First-principles data

Pbcn GeO$_2$ (110) slab model (α-PbO$_2$ prototype, 4 cation layers, no substrate), 2 adsorbed HF per face per 33 Å² surface unit cell, indices based on a 4.3 × 5.3 × 4.8 Å unit cell | one-shot HSE06 on r2SCAN+rVV10 orbitals and geometries (remark: not checked against measurements; sensitive to the arrangement of H) | IE shift vs. bare film (from bulk E$_v$, avg. of both faces): 0.29 eV
unsupported (011) nanosheet comprising 8 cationic layers of orthorhombic Pca21-ZrO$_2$, top and bottom surfaces each with 5 adsorbed H$_2$O per 38 Å² cell, polar direction c | one-shot HSE06 on r2SCAN+rVV10 orbitals and geometries (remark: not checked against measurements; the bare film is only metastable; some molecules are loosely bound and turn easily; sensitive to the arrangement of H) | IE shift vs. bare film (from bulk E$_v$, avg. of both faces): 0.08 eV
unsupported (011) nanosheet comprising 8 cationic layers of orthorhombic Pca21-HfO$_2$, top and bottom surfaces each losing 1 O per 37 Å² cell and gaining 2 Cl per O lost, polar direction c | r2SCAN+rVV10 (remark: not checked against measurements; the bare film is only metastable; it may have no barrier to the lower form; only metastable) | IE shift vs. bare film (from bulk E$_v$, avg. of both faces): 2.39 eV
m-Hf$_{0.5}$Zr$_{0.5}$O$_2$ ($\bar{1}$11) slab in vacuum (P21/c, 5 cation layers), Hf and Zr ordered in alternating planes, 4 × (O → NH) per face per 44 Å² surface cell | one-shot HSE06 on r2SCAN+rVV10 orbitals and geometries (remark: not checked against measurements; sensitive to the arrangement of H) | IE shift vs. bare film (from bulk E$_v$, avg. of both faces): -2.24 eV
free-standing rock-salt (Fm-3m) ZnO(110) slab with 10 cation layers, double-sided adsorption, 3 HF per side per (2×2) cell of 51 Å² | one-shot HSE06 on r2SCAN+rVV10 orbitals and geometries (remark: not checked against measurements; sensitive to the arrangement of H) | IE shift vs. bare film (from bulk E$_v$, avg. of both faces): 0.40 eV